Computed values

Compound & Symmetry & System & Theory & Result \\
\hline
ordered Cd$_{0.2}$Hg$_{0.6}$Zn$_{0.2}$Se & Imm2, no. 44 & under 4 GPa pressure & r2SCAN meta-GGA & longest Cd bond length in the first coordination shell 2.591 Å; relative volume change -6.260 % \\
ordered CdS$_{0.5}$Te$_{0.5}$ & Pmn2$_1$, no. 31 & - & HSE06 hybrid DFT & longest Cd bond length in the first coordination shell 2.835 Å \\
Cd$_2$MnI$_5$Cl & Cm, no. 8 & -1.5% axial strain in the [100] direction & r2SCAN+rVV10 & longest Cd bond length in the first coordination shell 3.027 Å; mean lateral strain ε$_{lat}$ 0.449 % \\
Cs$_2$CaCd$_2$S$_4$ & C2/m, no. 12 & +1.2% axial strain in the [100] direction & r2SCAN meta-GGA & longest Cd bond length in the first coordination shell 2.679 Å; mean lateral strain ε$_{lat}$ -0.259 % \\
ordered Mg$_{0.2}$Cd$_{0.4}$Zn$_{0.4}$S & Imm2, no. 44 & biaxially strained by +1% in the (001) plane & HSE06 hybrid DFT & longest Cd bond length in the first coordination shell 2.537 Å; relative change in the (001) interplanar spacing -1.309 % \\
CdP$_2$ & Pna2$_1$, no. 33 & -1.5% axial strain in the [010] direction & r2SCAN meta-GGA & longest Cd bond length in the first coordination shell 2.605 Å; mean lateral strain ε$_{lat}$ 0.493 % \\
Cd$_3$In$_2$GaP$_3$Se$_3$ & Cm, no. 8 & under 3 GPa pressure & HSE06 hybrid DFT & longest Cd bond length in the first coordination shell 2.628 Å; relative volume change -4.343 % \\
ordered CdS$_{0.25}$Se$_{0.75}$ & Pmn2$_1$, no. 31 & - & HSE06 hybrid DFT & longest Cd bond length in the first coordination shell 2.664 Å \\